short-circuited metal-insulator-metal stack (metal: Mo(110), insulator: wurtzite Zn$_{0.67}$Mg$_{0.33}$O(0001)), 8 cation planes thick, ordered alloy with zigzag chains of the rarer cation, bcc Mo strained to fit the film, single domain, at the interface that the polarization points toward by r2SCAN+rVV10 (remark: not checked against measurements; the electrode is strained by up to 5.3%; an interface reacted; the film reconstructed here) => area-normalised count of contacts from film oxygen to electrode molybdenum 3.7 per nm², shortest contact distance between film O and electrode Mo atoms 2.03 angstrom, interatomic distance averaged over O(film)···Mo(electrode) contacts 2.07 angstrom, area-normalised count of contacts from film zinc to electrode molybdenum 22.0 per nm², shortest contact distance between film Zn and electrode Mo atoms 2.65 angstrom, interatomic distance averaged over Zn(film)···Mo(electrode) contacts 2.95 angstrom